Simulation summary

* InGaSbAs (Pm): SevenNet-l3i5 (machine-learned potential) lowest optical phonon at the zone centre (negative if imaginary) 39.06 cm⁻¹
* SnCdTe2 (P3m1), +3% biaxial strain in the (0001) plane, other dimensions held: rVV10 energy relative to the unstrained cell 12.97 meV/atom, mean in-plane stress, positive in tension 1.737 GPa